Calculated properties

Zn6S5Se in P-4m2, +4.5% uniaxial strain along [110]
functional: PET-OMat-S (machine-learned potential)
average volume per atom: 21.0 Å³/atom